Calculated properties

With CCSD(T)//ωB97X-D3(BJ), we obtain for the formation of PtH(CH₃)₂(SH) from Pt(CH₃)₂ and H₂S by gas-phase oxidative addition (remark: the same calculation in ωB97M-V missed its lab check on transition metals' reaction enthalpies; a species has a lower, rearranged form; the path may end in a higher isomer of the product) an enthalpy of reaction at 298 K of -71.5 kJ/mol.
Calculations on an O atom (bonded to 1 Ga and 3 Zn; 2.45 Å from the defect) at an O vacancy holding one H (charge +1; as H on metal; the missing O was bonded to 1 Ga and 3 Zn; nearest metals Zn at 1.8 Å, Zn at 1.8 Å, Zn at 2.2 Å, Ga at 2.7 Å and Zn at 3.3 Å) in a-InGaZnO (In:Ga:Zn = 1:1:2) with LAK on r2SCAN geometries (remark: such values missed their lab check; a learned potential made the glass) yield a ¹⁷O quadrupole coupling constant (C_Q) of -1.73 MHz.
Calculations on the reaction Si-O + HF → Si-F + H-O of one molecule with one Si-O bond in amorphous phase of CaMgSi₂O₆ (at one 1.67 Å bond picked as typical, with the attacked Si bonded to 4 O, and the leaving O to 2 Si and 1 Ca at angles of 88° and 111° to the bond) with PBE0-D3(BJ) on r2SCAN+rVV10 geometries (remark: not checked against measurements; a learned potential made the glass; other bonds change too; the search is unsure in glasses with a metal) yield an energy of the pre-reaction complex relative to the gas-phase molecule and the bare glass of -0.70 eV.
Calculations on a substrate-free Hf₀.₅Zr₀.₅O₂ film 8 cation layers thick, cut parallel to the (100) plane of the tetragonal P42/nmc crystal (indexed on a 3.6 × 3.6 × 5.2 Å cell, Hf and Zr in alternate planes, with 1 × (O added as a peroxide) on each face per 37 Å² cell) with r2SCAN+rVV10 (remark: not checked against measurements; it may have no barrier to the lower form; only metastable) yield an average bond length of 2-fold coordinated O at the surface with the higher vacuum level of 1.99 Å, an average Bader charge of O bonded to 2 cations at the surface with the higher vacuum level of -1.25 e, an average bond length of 3-fold coordinated O at the surface with the higher vacuum level of 2.12 Å, an average Bader charge of O bonded to 3 cations at the surface with the higher vacuum level of -1.30 e, a mean bond length of peroxide O bound to 2 cations (at the face with the higher vacuum level) of 2.20 Å and a mean Bader charge of peroxide O bound to 2 cations (at the face with the higher vacuum level) of -0.68 e.
Calculations on Si-O bond breaking by HF in the water-solvated Si(CH₃)(OH)₂-OSiH₃ cluster model of a low-permittivity organosilicate (1 further explicit water, etchant at 1 mol/L, associative path) with LC-ωPBE-D3(BJ)/SMD//B3LYP-D4 (remark: this method missed its lab check) yield a free energy of activation ΔG_act (25 °C, max. rise from reactants or any prior minimum) of 90.9 kJ/mol and a decadic logarithm of the Eyring–Polanyi rate per bond in s⁻¹ at 25 °C with etchant at 1 mol dm⁻³ of -3.1.
Calculations on a freestanding ZrO₂ membrane with (001) faces and 6 cation layers, derived from the monoclinic P21/c polymorph (2×1 cell, bare, doped with 2 Y for Zr and 1 O vacancy per 54 Å² cell, dopants in the middle layers) with LDA on r2SCAN+rVV10 geometries (remark: not checked against measurements; the doped film is only metastable) yield a dopant solution energy (bixbyite Y₂O₃ consumed, monoclinic ZrO₂ formed) of 0.342 eV per Y and an unsigned change in vacuum-level step relative to the undoped film of 0.05 eV.
With CCSD(T)//ωB97X-D3(BJ), we obtain for the gas-phase ion-pair formation e⁻ + GeH2(NMe2)2 → GeH(NMe2)2⁺ + H⁻ + e⁻ (remark: not checked against measurements) a minimum energy thermochemically required for the reaction at 0 K of 8.50 eV.
With hybrid DFT (HSE06), we obtain for Sn on In's site next to a vacancy of P in zinc-blende InP (F-43m) (charge +1, spin 1/2, about Cs symmetry, nucleus: In with 4 P at 2.55 to 2.57 Å, 7.22 Å from the atom with the most spin) (remark: this charge is never the stable one) an integrated spin magnetization in the atom's Voronoi volume of 0.006 electrons, an integrated s spin density inside the atomic PAW sphere of 0.002 electrons, a local p-channel spin population (PAW-sphere projection) of 0.003 electrons and a d-projected spin magnetization within the atom's PAW sphere of 0.001 electrons.
Calculations on an O atom (bonded to 2 Ga; 3.89 Å from the defect) at interstitial H (charge +1; as a hydroxyl; nearest metals Ga at 2.4 Å, Ga at 2.5 Å, Ga at 2.6 Å, In at 2.8 Å and Ga at 2.8 Å) in amorphous In-Ga oxide (In:Ga = 1:5) with LAK on r2SCAN geometries (remark: such values missed their lab check; a learned potential made the glass) yield a ¹⁷O quadrupole coupling constant (C_Q) of 4.17 MHz.
Calculations on an O atom (bonded to 4 In; 3.07 Å from the defect) at an O vacancy (charge 0; the missing O was bonded to 4 In; nearest metals In at 2.0 Å, In at 2.2 Å, In at 2.5 Å, In at 2.5 Å and In at 3.4 Å) in In₂O₃ (amorphous) with LAK on r2SCAN geometries (remark: such values missed their lab check; a learned potential made the glass; it may ionize in a larger cell) yield a ¹⁷O quadrupole coupling constant (C_Q) of 1.22 MHz.
Calculations on neutral Si–N hydrolysis of Si(OH)₃-NHSi(NH₂)₃ (Si3N4 cluster model) in water (3 further explicit waters, in pure water, associative path) with r2SCAN-D4/SMD//B3LYP-D4 (remark: this method missed its lab check; the change with temperature is unreliable; ωB97M-V's Si-N barriers are far below those from measured etch rates) yield a log₁₀(k_TST/s⁻¹) per bond (pure H₂O, 80 °C) of 2.3 and a log₁₀(k_TST/s⁻¹) per bond (pure H₂O, 160 °C) of 2.6.
With r2SCAN+rVV10//rev-vdW-DF2, we obtain for Rh(acac)(cod) adsorbed on Rh(211) precovered with 4.5 Si per nm² (1.78 nm² cell, acac: acetylacetonate, cod: 1,5-cyclooctadiene) (remark: the same calculation in rev-vdW-DF2 missed its lab check on clean surfaces; the clean surface was searched harder than the layer; the slab's lower magnetic state isn't used; it binds differently on the clean surface) a change in adsorption energy relative to the clean surface (positive = weaker binding) of 0.24 eV.
With DFT (r2SCAN), we obtain for an O atom (bonded to 2 Ga and 1 Zn; 3.93 Å from the defect) at interstitial H (charge -1; as a hydroxyl; nearest metals Ga at 2.2 Å, Ga at 2.2 Å, Zn at 2.4 Å, Ga at 2.9 Å and Ga at 3.1 Å) in amorphous Ga-Zn oxide (Ga:Zn = 2:1) (remark: such values missed their lab check; a learned potential made the glass; metals trap two of the electrons) a ¹⁷O quadrupole coupling constant (C_Q) of 5.88 MHz and a quadrupole asymmetry parameter η of 0.19.
With HISS, we obtain for one Si atom replacing C in the vicinity of the SiO₂/4H-SiC(11-20) interface (0.5 Å into the 4H-SiC from interface 1, at a site bonded to 4 Si, Fermi level at the VBM of 4H-SiC, against Si and graphite) (remark: one site in one model; includes a wider rearrangement of the stack; involves a charge that breaks a bond of the interface's own; not checked against measurements) a defect formation energy in charge state +1 of 2.99 eV, a defect formation energy in charge state -1 of 7.58 eV and a defect formation energy in charge state -2 of 10.87 eV.
With DD-r2SCAN, we obtain for tantalum on the germanium site in rutile GeO₂ (P4₂/mnm) (in its lowest form at each charge) (remark: not checked against measurements) a P_min (q = +1, EF at VBM), lowest principal value of the elastic dipole tensor Pij (P > 0 for expansion) of 11.5 eV, a P2 (principal elastic dipole components ordered P1 ≤ P2 ≤ P3, positive = expansive), q = +1, EF = E_VBM of 12.5 eV and a largest principal value of the elastic dipole tensor in charge state +1 with the Fermi level at the VBM (positive for lattice expansion) of 17.0 eV.
With ωB97M-V/C-PCM//B3LYP-D4, we obtain for the aqueous cleavage of the Si-N bond of Si(OSiH3)(NH2)2-NHSiH3 (a cluster model of silicon oxynitride) by HO2⁻ (keeping its O-O bond) (3 further explicit waters, etchant at 1 mol/L, associative path) (remark: this method missed its lab check; ωB97M-V's Si-N barriers are far below those from measured etch rates) a free energy of activation ΔG_act (25 °C, max. rise from reactants or any prior minimum) of 49.7 kJ/mol and a decadic logarithm of the Eyring–Polanyi rate per bond in s⁻¹ at 25 °C with etchant at 1 mol dm⁻³ of 4.1.
Calculations on Ga on Pb's site in galena (PbS) (Fm-3m) with DD-RSH-CAM (remark: this method missed its lab check) yield a highest stable charge q of 1 e and a lowest stable charge state q of 0.00 e.
Calculations on a surface O atom (bonded to 2 Ta, and to Zr of the adsorbate; 1.7 Å below the adsorbate-free surface's top heavy atom) beside the adsorbed product of the step O-Zr(NMe2)3* + H2O → O-Zr(NMe2)2(OH)* + HNMe2 (earlier: Zr(NMe2)4 binds at O-H and loses NMe2 as HNMe2) on amorphous Ta2O5 with 4.7 OH per nm² (coverage 0.79 per nm²) with HSE06 ΔSCF on r2SCAN+rVV10 geometries (remark: its lab check passed, but had no case like this; one small patch, and a learned potential made the glass; the surface is metastable, as it has a lower form; one NMe2 had taken a further hydrogen beforehand, which the equation doesn't show; the product may have lower forms) yield an O 1s BE (vs. E_vac of the adsorbate-free surface, one-point calibration to experiment) of 535.25 eV and an O 1s relative binding energy (substrate line set to zero) of -0.07 eV.
Calculations on the reaction IrCl3* → IrCl2* + Cl* on Si-terminated IrSi(011) (axes b < a < c) precovered with 3.8 N(CH3)2 per nm² (1.57 nm² cell) with harmonic transition-state theory on rev-vdW-DF2 (remark: this method missed its lab check on clean surfaces' barriers; the layer rearranges into a higher form than its reference, and a lower one may exist; an adsorbed state may be short-lived; it may split as it lands; the saddle has no imaginary mode on a rigid slab; an earlier saddle may be higher; may be too fast, as any rise to the separated fragments isn't counted) yield a log10(k1/s⁻¹), forward step, T = 200 °C of 11.2, a log10(k1/s⁻¹), forward step, T = 300 °C of 11.3 and a log10(k1/s⁻¹), forward step, T = 400 °C of 11.5.
Calculations on an O atom (bonded to 1 Si at 1.70 Å and 2 Al at 1.90 to 1.96 Å; 2.7 Å from the defect's centre; 0.8 Å into the amorphous Al2O3 from the interface at the Si face (0001) of 4H-SiC) at interstitial H (charge -1; 2.8 Å into the amorphous Al2O3 from the interface at the Si face (0001) of 4H-SiC) in a stack of 4H-SiC(0001) with an overlayer of Al₂O₃ with r2SCAN ΔSCF on HSE06 geometries (remark: atoms' shifts narrowly missed their lab check; one small model of the interface; includes a wider rearrangement of the stack; atoms move off their sites) yield an O 1s core-electron binding energy shift (ΔCEBE), zeroed at the interior average of the amorphous Al₂O₃ film without the defect of -0.60 eV.
With r2SCAN molecular dynamics, we obtain for the recoil ejection of F from the surface of reconstructed m-HfO₂(001) (initially bare) with 5.7 per nm² of O→2 F substitutions (kick along the outward normal to the F atom, which has 1 F-Hf bond to the surface and is outermost, 1.06 nm² cell at 0 K, one trajectory after a recoil of 8.017 eV) (remark: the fragment may still share charge with the slab where its flight was stopped) a m(F) within the atomic spheres at t = 6.17 fs of 0.00 Bohr magnetons, a m(F) within the atomic spheres at t = 13.24 fs of 0.00 Bohr magnetons, a m(F) within the atomic spheres at t = 20.08 fs of 0.00 Bohr magnetons, a m(F) within the atomic spheres at t = 29.55 fs of 0.00 Bohr magnetons, a m(F) within the atomic spheres at t = 40.37 fs of 0.00 Bohr magnetons and a m(F) within the atomic spheres at t = 50.21 fs of 0.34 Bohr magnetons.
Calculations on nitrogen on the oxygen site in MgO (net spin 2 μB at charge +1 and 1 μB at charge 0) with HSE06 + one-dimensional multiphonon theory (remark: the carrier changes its orbital on the way; such values missed their lab check badly, and real capture can be far faster) yield a σp (direct multiphonon, 300 K, q = 0) of 1.2e-14 cm², a σp (direct multiphonon, 150 K, q = 0) of 1.8e-14 cm², a σp (direct multiphonon, 450 K, q = 0) of 9.3e-15 cm², a hole trapping coefficient at 300 K via direct multiphonon emission, trap charge state 0 prior to capture of 9.6e-08 cm³/s and an Ea(σp) near 300 K, q = 0 before capture of -0.02 eV.
With r2SCAN-D4/SMD//B3LYP-D4, we obtain for HF₂⁻-mediated Zr–O bond scission in the ZrO₂ model cluster Zr(OH)₃-OZr(OH)₃ in water (1 further explicit water, etchant at 1 mol/L, a path on which the metal first binds the new group) (remark: this method missed its lab check; includes the metal's uptake of water; the metal may hold too few waters; with so few waters the separated reactants lie too high, so the etchant seems too reactive; forms with a further bridge, which can be much lower, were left out) a relative Gibbs energy of the pre-reactive complex (25 °C, separated reactants as zero) of -13.9 kJ/mol, a Gibbs energy of activation Δ‡G for TS1 measured from the isolated reactants (formation of the Zr-F bond, 25 °C) of 0.2 kJ/mol, a free-energy difference at 25 °C (first intermediate, with the bond intact and a non-water entering group attached to the metal, minus separated reactants) of -69.9 kJ/mol, a ΔG of TS2 vs. separated reactants (Zr–F formation, 25 °C) of -46.1 kJ/mol, a ΔG(IM2) relative to isolated reactants (bond unbroken, new metal-bound group other than H₂O, T = 25 °C) of -120.5 kJ/mol and a relative Gibbs energy of the third transition state (hydrogen transfer, 25 °C, separated reactants = 0) of -68.6 kJ/mol.
With PBEsol on rescaled r2SCAN geometries, we obtain for a free-standing 0.81 nm diameter [0001] nanowire of Pt2Al3 (P-3m1) (17 atoms per repeat, as Al10Pt7) (remark: this method missed its lab check on elements' work functions) a workfunction ϕ of 4.53 eV.